Computed values

Ge4Bi3SbSe10 (Pm, monoclinic) / PBEsol / energy of mixing from Ge2Sb2Se5 and Ge2Bi2Se5 in the Cm structure 1.525 meV/atom
Ge4BiSb3Se10 (Pm, monoclinic) / HSE06 (remark: doubtful: it includes the strain energy of another functional's geometry) / energy of mixing from Ge2Sb2Se5 and Ge2Bi2Se5 in the Cm structure 2.705 meV/atom